Calculated properties

MACE-MPA-0 (machine-learned potential) gives the (10-10) surface of Ti5In [P-62m] (17.5 Å film) a surface energy per unit area of 1.89 J/m2.